DFT results

Compound, Symmetry, Theory, Lowest optical phonon at the zone centre (negative if imaginary) [cm⁻¹]
TiNaSe2, "I-4m2, no. 119", r²SCAN, 52.85